Simulation summary

- trigonal Sn3TiS3Se5 (#156), antimony replacing tin (site 1 of 3), 1-in-9 replacement: PBE+D3(BJ) lattice constant a 3.707 Å, lattice constant c 23.62 Å, mean distance from the doped site to its 6 nearest neighbours 2.692 Å, change in volume per atom 0.301 %
- bcc Fe (Im-3m), (001) surface, 8.5 Å film: PBE work function 3.92 eV; vs lab value: work function 4.68 eV (bcc, single crystal, (001) face)
- Cr2Tl (I4/mmm), (100) surface, 6.1 Å film: vdW-DF-cx (remark: doubtful) density of states within about 0.2 eV of the Fermi level 0.791 states/eV per atom
- calcite calcium carbonate: r2SCAN calculated widest gap near the Fermi level 5.800 eV, calculated gap between filled and empty levels 5.800 eV
- trigonal WSSe (#156), antimony replacing selenium (site 2 of 4), 1-in-12 replacement: SevenNet-0+D3(BJ) (machine-learned potential) substitution energy 1.10 eV
- monoclinic GeSiN2O (#8), aluminum replacing silicon, 16.7% Al substitution: PBEsol net spin moment of the cell 0.979 μB, largest spin moment on one atom 0.083 μB
- GeBiInTe4, Zr substituting for Bi in a sheet, under +1% of biaxial strain in its plane, 1 in 4: PBE (remark: doubtful) net spin moment of the cell 0.313 μB, largest spin moment on one atom 0.029 μB
- rhombohedral zinc zirconate (ZnZrO3) (#161): SevenNet-l3i5+D3(BJ) (machine-learned potential) (remark: without LO-TO splitting) top optical phonon 721 cm-1